DFT results

compound; system; method; remark; length of the shortest tungsten–tungsten bond [angstrom]; max. W-W bond distance [angstrom]; tungsten–chlorine bond distance to the adsorbate [angstrom]
clean W(110); "surface W atom (bonded to 10 W, and to Cl of the adsorbate; level with the adsorbate-free surface's top heavy atom; one of 6 alike) beside reacted SOCl2 (split into S (on W), O (on W) and 2 × Cl (on W)), at a coverage of 0.88/nm²"; r2SCAN+rVV10; other products may be lower; 2.66; 3.19; 2.58